Simulation summary

compound & symmetry & case & method & remark & result \\
\hline
gaseous IrCp(vtms) & - & name: (cyclopentadienyl)(vinyltrimethylsilane)iridium & ωB97X-D3(BJ) & - & zero-point energy 6.573 eV \\
amorphous SiO$_2$ bearing 4.1 OH groups per square nanometer & - & C atom (in C11H24N3Zr; bonded to 3 H and N; C-N 1.47 Å; one of 4 alike) of reacted ZrCp(NMe2)3 (turned into C11H24N3Zr (with H from the slab, on O)), coverage = 0.69/nm2 & PBEsol ΔSCF on r2SCAN+rVV10 geometries & not checked against measurements; one small patch, and a learned potential made the glass; the surface is metastable, as it has a lower form; other products may be lower & carbon 1s binding energy minus that of carbon bonded to 3 hydrogen atoms and one nitrogen atom in gaseous ZrCp(NMe2)3 -0.13 eV \\
reactant complex of the gas-phase abstraction W((CH3)3CN)2(N(CH3)2)2 + OH → W(CH3C(CH2)(CH3)N)((CH3)3CN)(N(CH3)2)2 + H2O & - & total electron spin 1/2 & ωB97X-D3(BJ) & - & scissile C–H bond distance 1.10 angstrom; MBO of the C–H bond that breaks in the reaction 0.96; O–H distance (bond formed in the reaction) 3.68 angstrom; Mayer bond order of the new O–H bond made by the reaction 0.00 \\
Mo adatom on pseudomorphic 2 ML Co/Rh(111) & - & - & transition-state theory on RPBE with PBEsol's prefactor & not checked against measurements; it's partly embedded in the top layer; functionals disagree on its spin; the added element's arrangement is assumed & surface-diffusion hop rate per path, lowest-barrier direction, 25 °C 600 s⁻¹; surface-diffusion hop rate per path, lowest-barrier direction, 100 °C 56000 s⁻¹; surface-diffusion hop rate per path, lowest-barrier direction, 250 °C 1e+07 s⁻¹; surface-diffusion hop rate per path, lowest-barrier direction, 400 °C 1.8e+08 s⁻¹ \\
initially bare Au(100), after adsorbing 8.9 Cl per nm² & - & removal of one surface atom as AuCl3(g), 1.34 nm² cell & rev-vdW-DF2//r2SCAN+rVV10 & not checked against measurements; a rebuilt layer, which a real surface needn't reach; an upper bound & removal energy at the easiest site found, with any ligands taken from the surface 1.78 eV \\
amorphous InGaZnO$_4$ slab bearing 6.9 OH per square nanometer of surface & - & band of the bend of OH bonded to Ga and Si (the higher in wavenumber of 2 such; one mode per cell) at the reacting site after the step O-SiH2(NHtBu)* + H2O → O-SiH2(OH)* + tBuNH2 (earlier: SiH2(NHtBu)2 binds at O-H and loses NHtBu as tBuNH2), cell area 1.2 nm² & GGA-PBEsol & not checked against measurements; one small patch, and a learned potential made the glass; the product may have lower forms & infrared intensity I$_⊥$ (per cell, field perpendicular to the surface plane) 27 km/mol \\
prereaction complex for the ligand exchange VCl$_4$(g) + Zn(C$_2$H$_5$)$_2$(g) → V(C$_2$H$_5$)Cl$_3$(g) + Zn(C$_2$H$_5$)Cl(g) & - & total electron spin 1/2 & r2SCAN-D4//ωB97X-D3(BJ) & not checked against measurements & enthalpy relative to the separated reactants at 298 K -19.5 kJ/mol \\
As1 Ga1 & - & beryllium–vacancy defect pair (Be$_{\mathrm{Ga}}$–Va$_{\mathrm{As}}$), charge +2, atom: Ga with 3 As at 2.39 to 2.40 Å, 3.0 Å from the defect & r2SCAN ΔSCF & such values missed their lab check, which had only other elements; one k-point can split like atoms by about 0.3 eV & Ga 2p XPS chemical shift relative to the defect-free host 0.92 eV; initial-state Ga 2p binding-energy shift with respect to the pristine crystal 1.02 eV; ΔE$_B$(Ga 2p) due to final-state effects (vs. the pristine host) -0.10 eV \\
shorted capacitor of wurtzite Al0.67Sc0.33N (0001) on Pt(111) and under Ti(0001) & - & 8 cation planes thick, ordered alloy with zigzag chains of the rarer cation, fcc Pt and hcp Ti strained to fit the film, single domain, polarized away from the top interface, planes counted from the interface that the polarization points away from & r2SCAN+rVV10 & not checked against measurements; an electrode reconstructed; an interface reacted & average Bader charge of the cations in cation plane 7 2.23 e; average Bader charge of the cations in cation plane 8 2.18 e \\
bixbyite Y$_2$O$_3$ & - & germanium–nitrogen defect pair (Ge$_{\mathrm{Y}}$–N$_{\mathrm{O}}$), charge 0, on the Y site with 6 O at 2.25 to 2.33 Å, atom: N with 1 Ge at 1.83 Å and 3 Y at 2.39 to 2.45 Å, part of the defect & r2SCAN ΔSCF & such values missed their lab check & N 1s core-level binding energy shift relative to substitutional N on the O site in charge state -1 1.55 eV; N 1s BE shift due to initial-state effects, relative to the N-on-O defect at q = -1 1.45 eV; final-state contribution to the N 1s core-level shift relative to N on the O site in charge state -1 0.10 eV \\
wz-AlN:Zn,Hf with 8.33% Zn and 8.33% Hf as percentages of all cation sites & - & (0001) film, +3% biaxial strain, Al$_{40}$Zn$_4$Hf$_4$N$_{48}$ SQS cell, homogeneous polarization switching via the h-BN-like structure & r²SCAN & the same calculation in r2SCAN+rVV10 missed its lab check; real films switch at far lower fields & intrinsic E$_c$ from the steepest slope of the path (forward) 19.2 MV/cm; ideal coercive field from the steepest point of the switching energy profile, backward 19.5 MV/cm \\
Si$_2$H$_6$* → SiH$_3$SiH$_2$* + H* on Si-terminated CoSi$_2$(111) with 3.4 EtCp nm⁻² preadsorbed & - & surface cell area 1.49 nm² & harmonic transition-state theory on RPBE//rev-vdW-DF2 & the layer has a lower arrangement that the search missed; the barrier may be too high, as the path starts above the reactants' lowest state; a lower path may have been missed; the reactant is unbound in this method, so this means little & decadic logarithm of the forward rate coefficient in s⁻¹ at 200 °C -19.5; decadic logarithm of the forward rate coefficient in s⁻¹ at 300 °C -14.1; decadic logarithm of the forward rate coefficient in s⁻¹ at 400 °C -10.3 \\
freestanding (10-10)-oriented film of wurtzite AlN (P63mc, 6 cation layers thick) & - & dopants in the middle layers: 1 Y for Al in a bare 3×2 cell of 92 Å² & PBEsol on r2SCAN+rVV10 geometries & not checked against measurements & solution energy (taking up rock-salt YN and giving off wurtzite AlN) 1.982 eV per Y; doping-induced change in vacuum-level offset (absolute value) 0.07 eV \\
GaSe-type Ga$_2$SSe bilayer in AbbA CbbC stacking with the layers facing each other through their Se planes, each layer Se-Ga-Ga-S from the interface outward & - & stacking notation starts at the bottom, capitals mark anions & rev-vdW-DF2 & not checked against measurements; sensitive to the choice of valence shells & relative stacking energy (reference: AbbA BaaB) 2.03 meV per unit cell; distance from the top atomic plane of the lower layer to the bottom atomic plane of the upper layer 3.238 angstrom \\
gaseous SiMe2(iPr) & - & name: isopropyldimethylsilicon & binary-encounter-Bethe (BEB) theory on Hartree-Fock orbitals with an ωB97M-V threshold & this method missed its lab check & total electron ionization (EI) cross-section maximum 17.6 Å² \\
fourth intermediate in the aqueous cleavage of the Ge-O bond of GeF3-OSi(OH)3 (a cluster model of a silicate of Ge) by HF with H3O⁺ & - & 3 further explicit waters, etchant at 1 mol/L, its parts already together, associative path; at this point: adduct & ωB97M-V/SMD//B3LYP-D4 & - & Wiberg bond order between the central Ge and the leaving O 0.36; q$_{IAO}$(central Ge) 1.86 e; IAO-derived partial atomic charge on the O being displaced -0.83 e \\
Mg1 O1 & - & gallium–nitrogen defect pair (Ga$_{\mathrm{Mg}}$–N$_{\mathrm{O}}$), charge -1, spin 1/2, about C4v symmetry, nucleus: Mg with 1 N at 2.08 Å and 5 O at 2.12 to 2.13 Å, 3.98 Å from the atom with the most spin & HSE & this charge is never the stable one & e²qQ/h for ²⁵Mg -5.69 MHz; η 0.00; net unpaired spin inside the atomic Voronoi polyhedron 0.011 electrons; local s-channel spin population (PAW-sphere projection) 0.003 electrons; l = 1 component of the spin population in the atom's PAW sphere 0.002 electrons; d-projected spin magnetization within the atom's PAW sphere 0.001 electrons \\
regular oxygen atom near the interface of GeO$_2$ on germanium(001) & - & 0.6 Å into the amorphous GeO2 from interface 1, total charge +1, reaction: H in a bond of the channel → H on the interface's O & HISS & one path at one site in one model; an end point may not be fully relaxed; more than one step, with one saddle converged; not checked against measurements & back-reaction barrier, E$_b$,rev 2.33 eV \\
interstitial Ti in amorphous Si$_4$O$_5$N$_2$ & - & in charge state +3, E$_F$ = (E$_{VBM}$ + E$_{CBM}$)/2, averaged over the most favourable site per cell & PBEsol on r2SCAN geometries & not checked against measurements; a learned potential made the glass & solution energy relative to bulk Ti 3.91 eV; solution energy relative to a free Ti atom -1.92 eV \\
(0001) surface of β-Si$_3$N$_4$ bearing 6.0 NH$_2$ and 6.0 NH per square nanometer & - & band of the Si-N stretch of NH2 bonded to Si (mixed with the motion of the slab's own bonds; the higher in wavenumber of 2 such; 2 modes per cell) at the reacting site after the step N-HfCl(NH2)2* + NH3 → N-Hf(NH2)3* + HCl (earlier: HfCl4 binds at N-H and loses Cl as HCl, then NH3 replaces the grafted group's Cl with NH2, releasing HCl (twice)), cell area 1.5 nm² & r2SCAN+rVV10 & such values missed their lab check in r2SCAN+rVV10; the product may have lower forms; less sure, as it couples to atoms that were held & harmonic wave number of the lowest-energy mode in the band 853 cm^-1; highest harmonic frequency in the band 865 cm^-1 \\
reactant complex of the gas-phase reaction MoCp2 + SiH(OSiH3)3 → MoH(Si(OSiH3)3)Cp2 & - & triplet; second reactant: a molecular model of a hydride; surface modeled: silica & ωB97X-D3(BJ) & - & entropy relative to the separated reactants at 298 K and 1 bar -156.2 J/(mol K); net charge of the first reactant fragment from Hirshfeld population analysis 0.02 e; net unpaired spin population on the atoms from the first reactant 1.97 \\
4H-SiC & - & carbon–vacancy defect pair (C$_{\mathrm{Si}}$–Va$_{\mathrm{Si}}$), 4H polytype, charge -2, Cs symmetry, local vibrational mode: the highest of 4 found about its light atoms, mostly of atoms other than the defect's C, in a phonon gap & r²SCAN & the ground state's spin is unsure; further local modes may be missing & E$_{kin}$(atom)/E$_{kin}$(mode) for one C at 1.67 Å from the defect C 0.22; mode kinetic energy fraction on the larger contributor of 2 nearby C atoms 0.22; fraction of the mode's kinetic energy on a nearby C atom (smaller contribution of 2 such atoms) 0.11; E$_{kin}$(atom)/E$_{kin}$(mode) for one C at 1.69 Å from the defect C 0.05; fraction of the mode's kinetic energy localized on the defect's C atom 0.03; E$_{kin}$(atom)/E$_{kin}$(mode) for one C at 1.71 Å from the defect C 0.02 \\
Cu occupying an Al site at the coincidence-site-lattice Σ7 (321)[-111] symmetric tilt boundary in CsCl-type NiAl & - & A = 0.92 nm² per solute & GGA-PBEsol & not checked against measurements & free-surface minus interface segregation energy per solute atom (Rice-Wang, negative = embrittling), with the most stable site on either fracture surface 0.44 eV \\
interstitial Zn in amorphous La$_2$Si$_2$O$_7$ & - & charge state 0, averaged over the lowest-energy site in each cell & DD-PBE0 on r2SCAN geometries & not checked against measurements; a learned potential made the glass & solution energy relative to a free Zn atom 0.60 eV \\
Ru & P63/mmc & solute Mn on the (0001) surface, unreconstructed, with the A step (close-packed, with a square microfacet), on the vicinal (01-19) surface with terraces 10.5 Å wide on average, between A and B steps in turn, one Mn per 8.1 Å of step, with Mn attached to the step as an adatom & GGA-PBEsol & - & Δz above the unrelaxed step-edge atoms -0.17 angstrom; in-plane offset Δx from the unrelaxed step edge in the step-down direction 2.19 angstrom; closest Mn-Ru contact 2.46 angstrom \\
amorphous 2:1:1 indium-gallium-zinc oxide & - & O atom (bonded to 2 Ga and 2 Zn; 2.30 Å from the defect) at an O vacancy with one H 2.9 Å away (charge -1; as H on metal; the missing O was bonded to 2 In, 1 Ga and 1 Zn; the metals nearest to the vacant site are Ga at 1.6 Å, In at 1.9 Å, Zn at 2.3 Å, In at 2.3 Å and Zn at 3.0 Å) & r²SCAN & such values missed their lab check; a learned potential made the glass; it may ionize in a larger cell; metals trap two of the electrons, and in HSE06 such forms are almost never as stable as charge +1 & ¹⁷O QCC (C_Q) 2.01 MHz; quadrupole asymmetry parameter η 0.29 \\
Al-doped CdTe (F-43m, 4.5×10²⁰ cm⁻³, 3.12% of Cd sites substituted) & - & non-SOC calculation, ordered array of charge-neutral dopants, undoped r2SCAN+rVV10 cell parameters & r²SCAN & not checked against measurements; the sampled k-points may miss some valleys & Fermi energy above the conduction band edge for jellium doping of the pure host to the same electron density 1.006 eV \\
dissociation of adsorbed CH$_2$CHCC into adsorbed CHCHCC and H on the Si/Ti-terminated Ti$_5$Si$_3$(0001) surface & - & - & harmonic transition-state theory on rev-vdW-DF2 & this method missed its lab check on barriers; the program warned about an electronic state & decadic logarithm of the forward rate coefficient in s⁻¹ at 200 °C 2.9; decadic logarithm of the forward rate coefficient in s⁻¹ at 300 °C 4.6; decadic logarithm of the forward rate coefficient in s⁻¹ at 400 °C 5.9; 300 °C reverse rate constant per site at unit coverages, log10(k/s⁻¹) -2.6 \\
amorphous InZnO_x (In/Zn = 1/2) & - & Zn atom (neighbours O at 1.95, 1.95 and 2.01 Å; H at 1.60 Å; nearest metal Zn at 2.67 Å; 1.6 Å from the defect) at an O vacancy holding one H (charge -1; as H on metal; the missing O was bonded to 4 Zn; nearest metals Zn at 1.7 Å, Zn at 1.7 Å, Zn at 1.9 Å, Zn at 2.3 Å and Zn at 3.2 Å) & r²SCAN & not checked against measurements; a learned potential made the glass; it may ionize in a larger cell; metals trap two of the electrons, and in HSE06 such forms are almost never as stable as charge +1; without the cell's charged background, about 0.2 eV higher per unit of positive charge; with the core hole its sign may differ & initial-state Zn 1s core-level binding energy shift relative to the Zn average in the defect-free film 0.75 eV; initial-state ΔBE(Zn 1s) vs. the same atom without the defect 0.41 eV \\
one Ti atom on suspended single-layer 1T-ZrS$_2$ with a closest-spaced pair of V_S, one per face & - & - & r2SCAN+rVV10 & this method missed its lab check; includes a lasting relaxation of the sheet; the empty opening is metastable & energy of the penetration transition state referenced to bulk Ti 1.52 eV; saddle-point energy for permeation through the sheet, relative to an adatom on the pristine sheet 1.24 eV \\
amorphous 2:3:1 indium-gallium-zinc oxide & - & O atom (neighbours Zn at 1.96 Å (which has 4 O), In at 2.11 Å (5 O), In at 2.23 Å (6 O), In at 2.46 Å (5 O); 2.14 Å from the defect) at an O vacancy (charge +2; the missing O was bonded to 2 In and 1 Ga; nearest metals In at 1.7 Å, Ga at 2.1 Å, In at 2.5 Å, Ga at 2.8 Å and Zn at 3.0 Å), broadening width 1 eV, energies corrected to reproduce the experimental peak in ZnO & LAK with a full core hole on r2SCAN geometries & not checked against measurements; a learned potential made the glass; includes a lasting rearrangement of the glass & peak absorption cross section at the oxygen K edge (1st peak out of 2) 1.20 Mb; σ$_{peak}$ (O K-edge, 2nd of 2 peaks) 0.74 Mb \\
ordered Ga$_{0.25}$Al$_{0.75}$P & P-43m & substitutional lanthanum on the aluminum site, alloy with an ordered atomic arrangement & DD-RSH-CAM & this charge state isn't settled & d$_{min}$(La–P), q = +1 2.73 angstrom; distance of the La atom from the lattice site, charge +1 0.58 angstrom; d$_{min}$(La–P), q = 0 2.76 angstrom; distance of the La atom from the lattice site, charge 0 0.08 angstrom \\